- Mo$_2$Nb$_{10}$Sb$_4$H (P$\bar{4}$m2, #115): r2SCAN net magnetic moment 0.00 μB/atom
- Au2Sn (C2/m), no spin: r2SCAN density 13.28 g/cm³, cohesive energy 3.44 eV/atom, states at Fermi level 0.305 per eV per atom
- FeB$_2$ (I4$_1$/amd, #141): r2SCAN formation energy 0.02 eV/atom
- GeSb$_2$O$_7$ (C222$_1$, #20): r2SCAN+rVV10 theoretical least direct gap 1.55 eV
- Zn4MoO7 (R3): r2SCAN volume 17.8 Å³/atom
- WTiInN$_2$ (P3m1, #156), no spin: r2SCAN density 9.79 g/cm³, cohesive energy 5.76 eV/atom, states at Fermi level 0.323 per eV per atom
- Cu$_2$CTe$_3$ (P3$_1$21, #152): r2SCAN+rVV10 theoretical band gap 0.00 eV
- Cs6CaSn8 (Pa-3), (111) surface: r2SCAN surface energy 0.13 J/m2
- NiCuO$_2$ (C2/m, #12): HSE06 formation energy -1.07 eV/atom
- V3GaC2 (P63/mmc): r2SCAN volume 10.8 Å³/atom
- Al$_3$Si (Pm$\bar{3}$m, #221): r2SCAN theoretical band gap 0.00 eV
- VSi$_6$C$_6$HS$_2$ (P3m1, #156): r2SCAN volume 11.5 Å³/atom